DFT results

- a-InGaZnO4 (cooling rate 270 K/ps), O atom (bonded to 3 In and 1 Ga at 1.93 to 2.31 Å), quenched, defect-free, sample ID 8: HSE06 on r²SCAN geometries (remark: such values missed their lab check; a learned potential made the glass) ¹⁷O quadrupolar coupling constant C_Q -2.79 MHz